- InGaZnO4 (P2/m, #10), W(In) defect, Ga and Zn ordered in rows, charge +2, spin 1/2, on the In site with 6 O at a mean 2.19 Å, about Ci symmetry, nucleus: In with 6 O at 2.13 to 2.29 Å, 3.35 Å from the atom with the most spin, mean of 2 alike: HSE (remark: sensitive to the k-mesh; the isotropic part lacks core polarization) ¹¹⁵In HFC tensor principal value closest to zero 363 MHz, principal ¹¹⁵In hyperfine coupling constant of intermediate magnitude 365 MHz, largest-magnitude principal value of the ¹¹⁵In hyperfine tensor 380 MHz